{"compound": "Sc2IrPd", "space_group": "P4/mmm, tetragonal", "method": "rev-vdW-DF2", "heat of formation [eV per atom]": -1.00}